Calculated properties

amorphous ternary oxide containing indium and zinc in a mole ratio of 1 to 2, O atom (bonded to 1 In and 3 Zn; 2.90 Å from the defect) at interstitial H (charge +1; as a hydroxyl; nearest metals Zn at 2.5 Å, Zn at 2.6 Å, Zn at 2.6 Å, Zn at 2.7 Å and Zn at 2.9 Å)
functional: r²SCAN
remark: such values missed their lab check; a learned potential made the glass
C_Q(¹⁷O): -2.20 MHz
η (EFG): 0.32

Hf0.5Zr0.5O2:Sc,Cl (P21/c monoclinic) with 6.25% cation-site Sc and 3.12% anion-site Cl, no applied stress, one SQS realization with cell contents Hf15Zr15Sc2O62Cl2
functional: r2SCAN+rVV10
density: 7.748 g/cm^3
effective phonon frequency of the polar modes: 337 cm-1

missing O atom with N added, near the boundary of amorphous SiO2 on amorphous InGaZnO4, within non-crystalline SiO2, 5.6 Å from interface no. 1
functional: HSE06
remark: one site in one model
net spin magnetic moment in charge state -1: 0.00 μB
nearest-neighbor distance of the N atom, to Si, charge state -1: 1.605 angstrom
q_IAO(N), charge state -1: -1.23 e

fluorinated rutile SnO2(110) (9.3 F/nm²), reaction Sn(Me2amd)* + 3 F* → Sn vacancy + SnF3(Me2amd)(g) (Me2amd = N,N'-dimethylacetamidinate) at a top Sn atom (originally bonded to 5 O and 1 F), 1.29 nm^2 surface supercell
functional: HSE06-D3(BJ)//r2SCAN+rVV10
remark: not checked against measurements; sensitive to the slab's thickness
energy change on desorption of the etch product: 5.31 eV

alpha-Al2O3 (R-3c, no. 167), C_{Al}-Y_{Al} pair, charge 0, spin 1/2, about C1 symmetry, nucleus: Al with 6 O at 1.78 to 2.18 Å, 3.16 Å from the atom with the most spin, mean of 2 alike
functional: DD-PBE0 on HSE06 geometries
remark: the isotropic part lacks core polarization
isotropic hyperfine parameter a for ²⁷Al: 13.5 MHz
²⁷Al anisotropic hyperfine constant b (A∥ = a + 2b): 1.34 MHz

amorphous InGaZnO4 of low density (4.75 g/cm³), O atom (bonded to 2 Ga and 1 Zn; 3.04 Å from the defect) at interstitial H (charge -1; as a hydroxyl; nearest metals Zn at 2.6 Å, Zn at 2.7 Å, In at 3.0 Å, Ga at 3.5 Å and In at 3.8 Å)
functional: LAK on r2SCAN geometries
remark: such values missed their lab check; a learned potential made the glass; the structure isn't a minimum in HSE06; metals trap two of the electrons, and in HSE06 such forms are almost never as stable as charge +1; includes a lasting rearrangement of the glass
C_Q(¹⁷O): 5.06 MHz

interstitial hydrogen near the interface between amorphous ZrO2 and the underlying amorphous Al2O3, on the a-Al2O3 side, 1.4 Å from interface 2, bonds: 1 O at charge +1, 1 Zr at charge -1
functional: HISS
remark: one site in one model; a metastable level in HSE06; the H stays a proton, with its electrons on the stack's own atoms; the same calculation in HSE06 missed its lab check
defect level (0/-1) above E_V of a-ZrO2: 3.87 eV

W2N (I41/amd), free-standing 0.75 nm thick (101) film, 12 atomic layers, both faces W-terminated and cut 0.94 Å above the next N/W layer, 300 K, current along [1-1-1]
functional: PBEsol + non-self-consistent spin-orbit coupling on rescaled r2SCAN geometries
remark: not checked against measurements; functionals differ widely on its moments
width-normalized ballistic conductance: 4.17 G₀/nm
Sharvin conductance per unit area: 0.431 ×10¹⁵ S/m²
(G_bal/A)/(G_bal/A)_bulk: 0.533
σ/σ_bulk (same constant τ): 0.294

•Si≡O3 defect near the interface of SiO2 on Si-strained Si0.75Ge0.25(001), 3.6 Å into the amorphous SiO2 from interface 2, total charge 0, reaction: Si• + NH3 → Si-NH2 + H
functional: r2SCAN+rVV10
remark: one path at one site in one model; the bonds that change differ from those named; an end point may not be fully relaxed; the products have a lower arrangement; not checked against measurements
activation energy of the reverse reaction: 0.09 eV

tetragonal HfSiO4 (I41/amd, no. 141), Co_{Hf}, charge -2, spin 3/2, about Cs symmetry, nucleus: Co with 6 O at 2.05 to 2.33 Å, part of the defect and with the most spin
functional: r2SCAN on HSE06 geometries
Voronoi spin population of the atom: 2.761 electrons

perovskite SrTiO3 with 6 Ba for Sr and 6 Hf for Ti in 8 formula units, one quasi-random cell, stress-free, space group Cm, pseudocubic axes a ≤ b ≤ c
functional: PBEsol
remark: not checked against measurements
length of lattice vector a: 4.092 angstrom
length of lattice vector b: 4.092 angstrom
lattice constant c: 4.115 angstrom
volume per formula unit: 68.89 Å3
average inter-octahedral bond angle at the shared anions: 169.7 deg
largest departure of a unit-cell angle from 90°: 0.1 deg

HF2⁻-induced cleavage of the Si-C bond of SiF3-CF3 in water (cluster model of an as-deposited or plasma-treated low-k film), 3 additional explicit H₂O, etchant at 1 mol L⁻¹, alternative pathway (associative) rather than the lowest found
functional: ωB97M-V/C-PCM//B3LYP-D4
remark: this method missed its lab check; rough, as a constrained structure stands in for a saddle
Gibbs energy of activation at 25 °C taken as the largest increase from the reactants or any preceding minimum: 116.7 kJ/mol

AlP:O (F-43m, N_O = 7.6×10²⁰ cm⁻³, 3.12% of P sites), non-SOC calculation, ordered array of charge-neutral dopants, undoped r2SCAN cell parameters, dopant point group 3m
functional: r²SCAN
remark: not checked against measurements
O contribution to the conduction band minimum: 1.4 %
conduction band edge spin splitting (minority minus majority): -0.103 eV

amorphous In-Ga oxide (In:Ga = 1:2), O atom (neighbours Ga at 1.86 Å (which has 5 O), In at 2.09 Å (5 O), In at 2.10 Å (5 O)), defect-free, quenched sample 3, 1 eV broadening, energy scale calibrated to ZnO's measured peak
functional: LAK with a full core hole on r2SCAN geometries
remark: such values missed their lab check; a learned potential made the glass
O K-edge XAS peak position (5th of 5 peaks): 546.5 eV

amorphous In-Ga-Zn-O (In:Ga:Zn = 10:1:1), O atom (bonded to 3 In and 1 Zn; 2.90 Å from the defect) at interstitial H (charge +1; as a hydroxyl; nearest metals In at 2.5 Å, In at 2.6 Å, In at 2.6 Å, In at 2.7 Å and In at 3.2 Å)
functional: LAK on r2SCAN geometries
remark: such values missed their lab check; a learned potential made the glass
C_Q(¹⁷O): 2.32 MHz

single interstitial Au atom in a-HfSiO4, total charge -1, E_F halfway between the band edges, sample mean over cells with the metal at each cell's lowest-energy site
functional: PBEsol on r2SCAN geometries
remark: not checked against measurements; a learned potential made the glass
dissolution energy relative to bulk Au: 2.33 eV
incorporation energy relative to an isolated Au atom: -1.40 eV